Calculated properties

## Pt₂SnU (No. 194)
WC results
density of states within about 0.2 eV of the Fermi level: 1.566 states/eV per atom
spin polarisation near the Fermi level: 42.85 %
largest spin moment on one atom: 1.152 μB